Task: estimate the r²SCAN result for Ru substituting for W in scheelite-type BaWO4 in I41/a (25% Ru).
Answer: net spin moment of the cell 2 μB and largest spin moment on one atom 0.926 μB

Task: estimate the mBEEF result for the (010) surface plane of In₂TeMoO₈ in Cmmm, no. 65 (thickness t = 3.5 Å) (remark: doubtful).
Answer: work function 4.95 eV

Q: What does SCAN+rVV10 give for the (100) surface plane of BaSrPtO₃ in C2/m, no. 12 (thickness t = 19.4 Å)?
A: The electron affinity is 1.40 eV.

Task: estimate the r²SCAN result for a neutral magnesium-site vacancy in MgPd₅Zn₂ in I4/mmm, no. 139 (32 atoms/cell).
Answer: density of states within about 0.4 eV of the Fermi level 0.405 states/eV per atom

Q: What does r²SCAN+rVV10 give for B substituting for C (2-fold site) in CsC2N5 in C2/c (1 in 8)?
A: The calculated widest gap near the Fermi level is 3.336 eV and the calculated gap between filled and empty levels is 1.243 eV.

Task: estimate the GGA-PBEsol result for ordered Cd₀.₈Zn₀.₂S₀.₈Te₀.₂ in C2, no. 5.
Answer: hole mass (harmonic mean over directions) 0.513 m_e

Q: What does r²SCAN give for a neutral palladium-on-mercury antisite defect in Rb₂PdHg₂Cl₈ in C2/m, no. 12 (relative to the pure elements, supercell of 26 atoms)?
A: The formation energy is 0.83 eV.

Q: What does LDA give for the (010) surface plane of Ga₆P₅Sb in Cm, no. 8 (thickness t = 11.7 Å) (remark: doubtful: it includes the strain energy of another functional's geometry)?
A: The surface energy is 1.00 J/m2.

Task: estimate the GGA-PBEsol result for KSrBi in P6₃/mmc, no. 194.
Answer: volume 36.0 Å³/atom

Q: What does PET-OMat-S (machine-learned potential) give for Ir4Cu3Ni in Fmm2?
A: The transverse speed of sound in a polycrystal is 2.317 km/s and the elastic Debye temperature is 326.6 K.

Q: What does PET-OMat-S (machine-learned potential) give for the (010) surface plane of YRuSi in Pnma, no. 62 (thickness t = 6.4 Å)?
A: The surface energy is 1.51 J/m2.

Task: estimate the GGA-PBEsol result for the (10-10) surface plane of Ru₅Co in R32, no. 155 (thickness t = 4.0 Å).
Answer: surface energy 3.50 J/m2

Q: What does r²SCAN give for Ag₃PtAu₄Al₈ in P1, no. 1?
A: The density is 9.367 g/cm³, the mean distance to the nearest neighbour is 2.590 Å, the lattice constant a is 6.366 Å, the lattice constant b is 6.508 Å, the lattice constant c is 6.518 Å and the mean distance from Ag to its 11 nearest neighbours is 2.872 Å.

Task: estimate the GGA-PBEsol result for LuIrSn in P-62m.
Answer: formation energy -0.83 eV/atom

Task: estimate the HSE result for the (11-20) surface plane of Nb₄B₂SnS in P-6m2, no. 187 (thickness t = 6.6 Å).
Answer: work function 4.03 eV

Q: What does r²SCAN+rVV10 give for bismuth replacing tellurium (site 3 of 3) in ordered PbSe₀.₅Te₀.₅ in Pm, no. 6 (substitution level 1/6)?
A: The substitution energy is 1.53 eV.

Q: What does GGA-PBEsol give for Ti₄W₄Co₄NiPt₃ in Immm, no. 71?
A: The density of states within about 0.4 eV of the Fermi level is 0.911 states/eV per atom and the energy of mixing from TiWCoPt and TiWCoNi in the Pmmm structure is 5.958 meV/atom.

Q: What does MACE-MPA-0+D3(BJ) (machine-learned potential) give for a neutral strontium-site vacancy (6-fold site) in Sr₄Te₃ in R-3m, no. 166 (28-atom simulation cell, Sr-rich chemical potentials)?
A: The formation energy is 3.11 eV.

Q: What does GGA-PBEsol give for ordered ZrTe₁.₅Se₀.₅ in Cm, no. 8?
A: The formation energy is -1.00 eV/atom.

Task: estimate the Hartree-Fock result for Pb4Sn4SeS5Te2 in Fmm2 (remark: doubtful: it includes the strain energy of another functional's geometry).
Answer: energy of mixing from Pb2Sn2S3Te and Pb2Sn2Se3Te in the Pmm2 structure -0.953 meV/atom

Task: estimate the HSE result for indium replacing zinc (next to 12 Zn) in PdZn₇ in Fm-3m, no. 225 (substitution level 1/28) (remark: doubtful).
Answer: substitution energy 0.80 eV

Q: What does GGA-PBEsol give for the (100) surface plane of Ca₄Pd₂N in I4/mmm, no. 139 (thickness t = 7.0 Å)?
A: The mean distance to the nearest neighbour is 2.529 Å, the distance between the film's outermost nuclei is 5.052 Å and the shortest distance between two atoms is 2.336 Å.

Task: estimate the HSE result for Ta₅Co in Cmmm, no. 65.
Answer: calculated band gap 0.00 eV

Task: estimate the HSE result for rutile SnO₂ in P4₂/mnm, no. 136.
Answer: lattice constant a 4.755 Å and lattice constant c 3.188 Å
As measured, it has a = 4.74 Å.

Task: estimate the LDA result for the (10-10) surface of Sc2InN in P63/mmc (5.6 Å film).
Answer: density of states within about 0.2 eV of the Fermi level 0.952 states/eV per atom

Task: estimate the r²SCAN+D3(BJ)-ATM result for KAuS₃ in C2/c, no. 15 (remark: doubtful).
Answer: hole mass (harmonic mean over directions) 1.286 m_e

Task: estimate the HSE result for the (0001) surface plane of Ta₂Nb₅ in R-3m, no. 166 (thickness t = 13.3 Å).
Answer: calculated band gap 0.00 eV

Q: What does mBEEF give for Nb substituting for Mo in VMoSb4 in Cm (1 in 6) (remark: doubtful: it includes the strain energy of another functional's geometry)?
A: The substitution energy is -0.81 eV.

Q: What does HSE give for the (11-20) surface plane of TaTi₂O₆ in P-31m, no. 162 (thickness t = 7.4 Å)?
A: The largest spin moment on one atom is 0.856 μB.

Task: estimate the rev-vdW-DF2 result for MoOBr₃Cl in P1, no. 1.
Answer: mean electron effective mass 0.86 m_e

Q: What does vdW-DF give for calcium replacing strontium in SrNi₂Si₂N in I4/mmm, no. 139 (substitution level 1/5) (remark: doubtful: it includes the strain energy of another functional's geometry)?
A: The substitution energy is 0.10 eV.

Q: What does SCAN+rVV10 give for KLaO₂ in P6₃/mmc, no. 194?
A: The calculated widest gap near the Fermi level is 4.188 eV and the calculated gap between filled and empty levels is 4.188 eV.